Simulation summary

crystal; space group; functional; conduction-band effective mass [mₑ]
RbCs₃As₄H₄; P1; r2SCAN; 0.46